non-crystalline InGaZnO4 formed by cooling at 3 kelvin per picosecond, Zn atom (bonded to 4 O at 1.91 to 2.13 Å), quenched, defect-free, sample ID 8
functional: r2SCAN with semicore states
remark: such values missed their lab check; a learned potential made the glass
⁶⁷Zn quadrupolar coupling constant C_Q: -26.8 MHz

a-InGaZnO (In:Ga:Zn = 1:1:2), Zn atom (bonded to 4 O; 3.81 Å from the defect) at an O vacancy holding two H (charge +2; as one H on metal and a hydroxyl; the missing O was bonded to 3 In and 1 Zn; nearest metals Zn at 1.9 Å, In at 2.0 Å, In at 2.3 Å, In at 2.9 Å and Zn at 3.7 Å)
functional: DFT-r2SCAN
remark: such values missed their lab check; a learned potential made the glass
⁶⁷Zn quadrupolar coupling constant C_Q: -29.3 MHz
quadrupole asymmetry parameter η: 0.69

amorphous In-Ga-Zn oxide (In:Ga:Zn = 3:1:2), Zn atom (bonded to 4 O; 2.72 Å from the defect) at interstitial H (charge -1; as a hydroxyl; nearest metals Ga at 2.4 Å, In at 2.6 Å, Zn at 2.7 Å, In at 2.7 Å and In at 2.9 Å)
functional: DFT-r2SCAN
remark: such values missed their lab check; a learned potential made the glass; metals trap two of the electrons, and in HSE06 such forms are almost never as stable as charge +1; includes a lasting rearrangement of the glass
⁶⁷Zn quadrupolar coupling constant C_Q: 20.3 MHz
quadrupole asymmetry parameter η: 0.79

amorphous In-Zn oxide (In:Zn = 1:3), Zn atom (bonded to 4 O; 2.49 Å from the defect) at interstitial H (charge +1; as a hydroxyl; nearest metals Zn at 2.5 Å, Zn at 2.5 Å, Zn at 2.5 Å, Zn at 2.6 Å and Zn at 2.7 Å)
functional: LAK on r2SCAN geometries
remark: such values missed their lab check; a learned potential made the glass
⁶⁷Zn quadrupolar coupling constant C_Q: -23.2 MHz

a-InGaZnO (In:Ga:Zn = 4:2:3), Zn atom (bonded to 5 O; to 4 O without the defect; 3.55 Å from the defect) at an O vacancy (charge +2; the missing O was bonded to 2 In, 1 Ga and 1 Zn; nearest metals Zn at 1.8 Å, Ga at 2.5 Å, In at 2.6 Å, In at 2.7 Å and Zn at 3.5 Å)
functional: DFT-r2SCAN
remark: such values missed their lab check; a learned potential made the glass; the structure isn't a minimum in HSE06; the sign means little, as η is near 1
⁶⁷Zn quadrupolar coupling constant C_Q: -18.0 MHz
quadrupole asymmetry parameter η: 0.96

amorphous In-Ga-Zn oxide (In:Ga:Zn = 5:1:6), Zn atom (neighbours O at 1.89, 1.91, 1.96 and 2.13 Å; nearest metal Zn at 2.74 Å; 2.26 Å from the defect) at interstitial H (charge +1; as a hydroxyl; nearest metals Zn at 2.2 Å, Zn at 2.3 Å, Zn at 2.4 Å, In at 2.8 Å and In at 2.9 Å)
functional: DFT-r2SCAN
remark: such values missed their lab check; a learned potential made the glass
⁶⁷Zn quadrupolar coupling constant C_Q: 28.2 MHz
quadrupole asymmetry parameter η: 0.71

amorphous In-Zn-O with In:Zn = 1:2, Zn atom (bonded to 4 O at 1.91 to 2.08 Å) (the lower in coupling of 2 such), quenched, defect-free, sample ID 2
functional: r2SCAN with semicore states
remark: such values missed their lab check; a learned potential made the glass
⁶⁷Zn quadrupolar coupling constant C_Q: -24.4 MHz

amorphous Ga-Zn oxide (Ga:Zn = 1:5), Zn atom (bonded to 4 O; 3.33 Å from the defect) at interstitial H (charge -1; as H on metal; nearest metals Zn at 1.7 Å, Zn at 1.8 Å, Zn at 2.6 Å, Zn at 3.3 Å and Zn at 3.3 Å)
functional: DFT-r2SCAN
remark: such values missed their lab check; a learned potential made the glass; usually not the lowest form at this charge
⁶⁷Zn quadrupolar coupling constant C_Q: -19.3 MHz
quadrupole asymmetry parameter η: 0.45

amorphous In-Zn-O with In:Zn = 1:1, Zn atom (bonded to 4 O; 3.92 Å from the defect) at interstitial H (charge -1; as H on metal; nearest metals Zn at 1.7 Å, Zn at 1.8 Å, In at 2.8 Å, Zn at 2.9 Å and Zn at 3.1 Å)
functional: LAK on r2SCAN geometries
remark: such values missed their lab check; a learned potential made the glass; usually not the lowest form at this charge
⁶⁷Zn quadrupolar coupling constant C_Q: 25.4 MHz

amorphous Ga-Zn-O with Ga:Zn = 1:1, Zn atom (bonded to 4 O at 1.92 to 2.02 Å), quenched, defect-free, sample ID 1
functional: LAK on r2SCAN geometries
remark: such values missed their lab check; a learned potential made the glass
⁶⁷Zn quadrupolar coupling constant C_Q: 11.2 MHz

amorphous In-Ga-Zn oxide (In:Ga:Zn = 1:1:4), Zn atom (bonded to 4 O; 3.47 Å from the defect) at an O vacancy holding one H (charge -1; as H on metal; the missing O was bonded to 1 In and 3 Zn; nearest metals Ga at 1.5 Å, In at 1.8 Å, Zn at 2.5 Å, Zn at 2.6 Å and Zn at 3.3 Å)
functional: HSE06 on r2SCAN geometries
remark: such values missed their lab check; a learned potential made the glass; metals trap two of the electrons, and in HSE06 such forms are almost never as stable as charge +1; the sign means little, as η is near 1
⁶⁷Zn quadrupolar coupling constant C_Q: 17.7 MHz

amorphous In-Ga-Zn oxide (In:Ga:Zn = 1:3:2), Zn atom (bonded to 4 O; 2.74 Å from the defect) at an O vacancy (charge +2; the missing O was bonded to 3 Ga; nearest metals Ga at 1.9 Å, Ga at 1.9 Å, Ga at 2.4 Å, Zn at 2.7 Å and Zn at 3.1 Å)
functional: DFT-r2SCAN
remark: such values missed their lab check; a learned potential made the glass
⁶⁷Zn quadrupolar coupling constant C_Q: -22.1 MHz
quadrupole asymmetry parameter η: 0.62

amorphous Ga-Zn-O with Ga:Zn = 1:2, Zn atom (bonded to 4 O at 1.91 to 2.04 Å), quenched, defect-free, sample ID 1
functional: LAK on r2SCAN geometries
remark: such values missed their lab check; a learned potential made the glass
⁶⁷Zn quadrupolar coupling constant C_Q: 18.0 MHz